Calculated properties

Formula, Symmetry, Theory, Net moment [μB/atom]
Nb4 O15 Sr5, "P3̄m1, trigonal", r2SCAN meta-GGA, 0.00